Simulation summary

cubic ordered Cd₀.₇₅Zn₀.₂₅S in P-43m, #215
functional: DFT (PBEsol)
atomic volume: 23.3 A^3/atom

tetragonal ordered Zr₂Zn₀.₅Cd₀.₅ in P4/nmm, #129
functional: PET-MAD-S 1.6 (machine-learned potential)
ΔE_f: -0.17 eV/atom

rhombohedral SiI₃ in R-3, #148
functional: mTASK
m_e*: 1.98 m_0

monoclinic Mg₂GeSiO₆ in Cc, #9, ε_[001] = +1.2%, uniaxial
functional: DFT-LDA
calculated E_g (direct): 3.494 eV

monoclinic C₅OsSe₅ in C2/c, #15, same cell size and shape as C₅FeSe₅
functional: DFT (r2SCAN)
m_e*: 1.87 m_0

Pt2Al3 in P-3m1, +1% uniaxial strain along [11-20]
functional: DFT (r2SCAN)
calculated energy band gap: 0.00 eV

monoclinic ordered ZnSe₀.₂Te₀.₈ in Cm, #8, +3% uniaxial deformation along [001], cell otherwise fixed
functional: DFT (r2SCAN)
average nearest-neighbour interatomic distance: 2.594 Å
d_min(Te–first shell): 2.650 Å
distance from tellurium to the furthest atom in its first coordination sphere: 2.702 Å

LaYbSe2S in Cmc21, +2.25% uniaxial strain along [010]
functional: hybrid DFT (HSE06)
atomic volume: 25.9 A^3/atom

Zn5In2S8 in I-4m2
functional: hybrid DFT (HSE06)
atomic volume: 21.9 A^3/atom

trigonal BeCaPH in P3m1, #156
functional: hybrid DFT (HSE06)
calculated E_g (direct): 3.080 eV
Hill shear modulus: 61.48 GPa
VRH-averaged elastic modulus E: 144.5 GPa
elastic stiffness c11: 188.8 GPa
elastic stiffness c12: 44.46 GPa
elastic stiffness c13: 28.64 GPa

tetragonal Zn₆AgSc in P4/mmm, #123
functional: SevenNet-0 (machine-learned potential)
remark: doubtful: it relaxed to a cell whose proportions differ from the given one's by over 8%
incompressibility: 81 GPa

monoclinic ZrCdSi₂O₇ in C2, #5
functional: hybrid DFT (HSE06)
atomic volume: 12.4 A^3/atom

cubic CoRuZrHf in F-43m, #216
functional: MACE-MPA-0 (machine-learned potential)
Hill shear modulus: 53.63 GPa
VRH-averaged elastic modulus E: 144.5 GPa
elastic stiffness c11: 236.9 GPa
elastic stiffness c12: 118.3 GPa
elastic stiffness c44: 50.12 GPa
Poisson's ratio ν_H in the Hill approximation: 0.347

monoclinic AlGaInTe₃ in Cm, #8, +2.4% equibiaxial strain in (001)
functional: r²SCAN+D3(BJ)
atomic volume: 33.9 A^3/atom

trigonal WTiZrTe₆ in P-31c, #163
functional: r²SCAN+rVV10
density of electronic states g(E) within roughly 0.4 eV on either side of the Fermi level: 0.577 states/eV per atom
energy relative to the ordered P312 structure: -0.247 meV/atom

NbMn2Fe in P4/mmm
functional: rVV10
remark: without LO-TO splitting
maximum zone-center phonon frequency (no LO-TO splitting): 254 cm^-1

BeCu3O4 in P-43m
functional: SevenNet-0 (machine-learned potential)
ΔE_f: -1.01 eV/atom

RbRuS2 in C2/c, at 3 GPa
functional: DFT-LDA
calculated energy band gap: 0.00 eV

AlB2-type CrB₂, +3% equibiaxial strain in (0001)
functional: PET-OMat-S (machine-learned potential)
lowest zone-center optical phonon frequency (negative if imaginary): 388.1 cm^-1

rhombohedral Al₆PAs₅ in R3, #146
functional: DFT (PBEsol)
ΔE_f: -0.45 eV/atom

monoclinic BeAs₂ in C2/c, #15, +0.8% equibiaxial strain in (001)
functional: DFT (PBEsol)
remark: doubtful: the gap is so narrow that the bands may be inverted
hole effective mass m_h* harmonically averaged over directions: 0.142 m_0

orthorhombic Au₂BaSiSe₄ in I222, #23
functional: optB88-vdW
hole effective mass m_h* harmonically averaged over directions: 0.420 m_0

rhombohedral CoBaSe₂O₈ in R-3, #148, up-up-down spin configuration
functional: B1WC
calculated energy band gap: 3.36 eV

rhombohedral Ni₂Co₂Fe in R3m, #160, -1.5% equibiaxial strain in (0001)
functional: DFT (r2SCAN)
magnetization M: 1.52 Bohr magnetons per atom